## Fr2CaH4 [I4/mmm]
GGA-PBEsol results
single-crystal elastic constant C13: 6.73 GPa
single-crystal elastic constant C33: 31.48 GPa
single-crystal elastic constant C44: 7.08 GPa
ν$_H$: 0.230
isotropic aggregate V$_P$: 2.488 km/s
aggregate shear-wave velocity V$_S$: 1.474 km/s

## CdGaAsS [R3m, no. 160]
LDA results
single-crystal elastic constant C13: 44.50 GPa
single-crystal elastic constant C33: 136.2 GPa
single-crystal elastic constant C44: 26.25 GPa
ν$_H$: 0.311
isotropic aggregate V$_P$: 4.665 km/s
aggregate shear-wave velocity V$_S$: 2.441 km/s

## V2AuCu [P4mm]
GGA-PBEsol results
single-crystal elastic constant C13: 148.4 GPa
single-crystal elastic constant C33: 279.5 GPa
single-crystal elastic constant C44: 73.24 GPa
polarization-averaged intraband plasma energy: 4.288 eV
intraband plasma frequency ω$_p$ (E ∥ ab): 4.563 eV
bare c-axis plasma frequency ω$_p$,c: 3.677 eV

## MgCdZnMoO$_6$ [R3, no. 146]
GGA-PBEsol results
single-crystal elastic constant C13: 80.89 GPa
single-crystal elastic constant C33: 185.3 GPa
single-crystal elastic constant C44: 56.00 GPa
ν$_H$: 0.297
isotropic aggregate V$_P$: 6.097 km/s
aggregate shear-wave velocity V$_S$: 3.275 km/s

## C11b Ti$_2$Pd
r²SCAN results
single-crystal elastic constant C13: 126.1 GPa
single-crystal elastic constant C33: 186.8 GPa
single-crystal elastic constant C44: 88.94 GPa
ν$_H$: 0.307
isotropic aggregate V$_P$: 5.883 km/s
aggregate shear-wave velocity V$_S$: 3.102 km/s

## ScCa$_2$BiO$_6$ [R3, no. 146]
GGA-PBEsol results
single-crystal elastic constant C13: 84.64 GPa
single-crystal elastic constant C33: 166.6 GPa
single-crystal elastic constant C44: 69.54 GPa
ν$_H$: 0.286
isotropic aggregate V$_P$: 6.368 km/s
aggregate shear-wave velocity V$_S$: 3.485 km/s

## MoPt2Au [P4/mmm]
HSE results
single-crystal elastic constant C13: 186.4 GPa
single-crystal elastic constant C33: 303.3 GPa
single-crystal elastic constant C44: 80.85 GPa
ν$_H$: 0.342
isotropic aggregate V$_P$: 4.322 km/s
aggregate shear-wave velocity V$_S$: 2.120 km/s

## IrPt$_2$ [P-3m1, no. 164]
GGA-PBEsol results
single-crystal elastic constant C13: 227.2 GPa
single-crystal elastic constant C33: 518.4 GPa
single-crystal elastic constant C44: 123.6 GPa
ν$_H$: 0.339
isotropic aggregate V$_P$: 4.653 km/s
aggregate shear-wave velocity V$_S$: 2.299 km/s

## ordered Sr$_{0.5}$Ca$_{0.5}$S [R-3m, no. 166]
AM05 results
single-crystal elastic constant C13: 35.68 GPa
single-crystal elastic constant C33: 94.70 GPa
single-crystal elastic constant C44: 45.18 GPa
ν$_H$: 0.226
isotropic aggregate V$_P$: 5.704 km/s
aggregate shear-wave velocity V$_S$: 3.393 km/s

## NbPdAl [I4mm, no. 107]
GGA-PBEsol results
single-crystal elastic constant C13: 141.7 GPa
single-crystal elastic constant C33: 260.8 GPa
single-crystal elastic constant C44: 120.0 GPa
polarization-averaged intraband plasma energy: 4.166 eV
intraband plasma frequency ω$_p$ (E ∥ ab): 4.422 eV
bare c-axis plasma frequency ω$_p$,c: 3.600 eV

## In$_3$Al$_4$P$_7$ [R3m, no. 160]
GGA-PBEsol results
single-crystal elastic constant C13: 43.23 GPa
single-crystal elastic constant C33: 147.6 GPa
single-crystal elastic constant C44: 34.05 GPa
ν$_H$: 0.285
theoretical Vickers hardness (H$_v$, empirical model): 5.869 GPa
isotropic aggregate V$_P$: 6.046 km/s

## V3Co4Zn [R-3m]
GGA-PBEsol results
single-crystal elastic constant C13: 150.6 GPa
single-crystal elastic constant C33: 361.4 GPa
single-crystal elastic constant C44: 76.58 GPa
maximum atom-resolved spin moment: 1.149 μ_B
ν$_H$: 0.330
isotropic aggregate V$_P$: 6.399 km/s

## YZnNS [R-3m, no. 166]
rVV10 results
single-crystal elastic constant C13: 22.89 GPa
single-crystal elastic constant C33: 61.03 GPa
single-crystal elastic constant C44: 4.49 GPa
ν$_H$: 0.386

## ordered Mg$_{0.2}$Cd$_{0.8}$S [R3m, no. 160]
GGA-PBEsol results
single-crystal elastic constant C13: 42.84 GPa
single-crystal elastic constant C33: 95.01 GPa
single-crystal elastic constant C44: 15.31 GPa
ν$_H$: 0.367
isotropic aggregate V$_P$: 4.400 km/s
aggregate shear-wave velocity V$_S$: 2.017 km/s

## Mg2HgZn3Se6 [P3m1]
GGA-PBEsol results
single-crystal elastic constant C13: 37.10 GPa
single-crystal elastic constant C33: 99.38 GPa
single-crystal elastic constant C44: 16.08 GPa
ν$_H$: 0.342
isotropic aggregate V$_P$: 3.966 km/s
aggregate shear-wave velocity V$_S$: 1.943 km/s

## BaCuSn$_2$ [R-3m, no. 166]
GGA-PBEsol results
single-crystal elastic constant C13: 34.97 GPa
single-crystal elastic constant C33: 65.96 GPa
single-crystal elastic constant C44: 38.62 GPa
polarization-averaged intraband plasma energy: 4.018 eV
intraband plasma frequency ω$_p$ (E ∥ ab): 4.308 eV
bare c-axis plasma frequency ω$_p$,c: 3.363 eV

## NbRhPtCu [I-4m2, no. 119]
GGA-PBEsol results
single-crystal elastic constant C13: 206.3 GPa
single-crystal elastic constant C33: 367.3 GPa
single-crystal elastic constant C44: 121.2 GPa
polarization-averaged intraband plasma energy: 5.171 eV
intraband plasma frequency ω$_p$ (E ∥ ab): 4.684 eV
bare c-axis plasma frequency ω$_p$,c: 6.028 eV

## InAl3AsSb3 [R3m]
LDA results
single-crystal elastic constant C13: 31.25 GPa
single-crystal elastic constant C33: 108.8 GPa
single-crystal elastic constant C44: 27.62 GPa
ν$_H$: 0.270
theoretical Vickers hardness (H$_v$, empirical model): 4.681 GPa
isotropic aggregate V$_P$: 4.571 km/s

## MgGeSe$_2$ [P-3m1, no. 164]
optB88-vdW results
single-crystal elastic constant C13: 32.92 GPa
single-crystal elastic constant C33: 113.2 GPa
single-crystal elastic constant C44: 38.18 GPa
ν$_H$: 0.249
isotropic aggregate V$_P$: 4.692 km/s
aggregate shear-wave velocity V$_S$: 2.714 km/s

## AuRhCu$_2$ [P4/mmm, no. 123]
HISS results
remark: doubtful: it relaxed to a cell whose proportions differ from the given one's by over 8%
single-crystal elastic constant C13: 160.7 GPa
single-crystal elastic constant C33: 178.4 GPa
single-crystal elastic constant C44: 104.7 GPa
ν$_H$: 0.370
isotropic aggregate V$_P$: 4.222 km/s
aggregate shear-wave velocity V$_S$: 1.917 km/s

## BeHg$_3$S$_4$ [I-42m, no. 121]
GGA-PBEsol results
single-crystal elastic constant C13: 58.74 GPa
single-crystal elastic constant C33: 85.42 GPa
single-crystal elastic constant C44: 31.09 GPa
ν$_H$: 0.348
isotropic aggregate V$_P$: 3.763 km/s
aggregate shear-wave velocity V$_S$: 1.816 km/s

## ScAl$_5$N$_6$ [P3m1, no. 156]
GGA-PBEsol results
single-crystal elastic constant C13: 114.5 GPa
single-crystal elastic constant C33: 314.1 GPa
single-crystal elastic constant C44: 65.88 GPa
ν$_H$: 0.299
isotropic aggregate V$_P$: 9.610 km/s
aggregate shear-wave velocity V$_S$: 5.145 km/s

## LiCuSc2Te4 [I-42m]
LDA results
single-crystal elastic constant C13: 35.90 GPa
single-crystal elastic constant C33: 49.41 GPa
single-crystal elastic constant C44: 6.52 GPa
ν$_H$: 0.426
isotropic aggregate V$_P$: 3.192 km/s
aggregate shear-wave velocity V$_S$: 1.147 km/s

## Li$_2$RbPS$_4$ [I-42m, no. 121]
SOGGA results
single-crystal elastic constant C13: 17.76 GPa
single-crystal elastic constant C33: 40.62 GPa
single-crystal elastic constant C44: 11.64 GPa
ν$_H$: 0.290
isotropic aggregate V$_P$: 4.537 km/s
aggregate shear-wave velocity V$_S$: 2.466 km/s